Computed values

## Zr4PdPt (No. 124)
r²SCAN results
unsigned quadrupole coupling constant (QCC) of Pd: 89.9 MHz
highest Pd NQR frequency: 27.0 MHz